Simulation summary

[Boltzmann equation in r2SCAN+U] cubic Ba2CuTaO6 (space group Fm-3m), temperature: 300 (remark: without scattering by spins): isotropically averaged lattice contribution to the thermal conductivity at 300 K (DFT+U, r2SCAN functional) = 7.30 W m⁻¹ K⁻¹, r2SCAN+U BTE phonon thermal conductivity κ_ph in the direction of poorest heat conduction at 300 K = 7.30 W m⁻¹ K⁻¹, ratio of κ_ph along the most conductive direction to that along the least conductive (300 K, Boltzmann equation, r²SCAN+U) = 1.00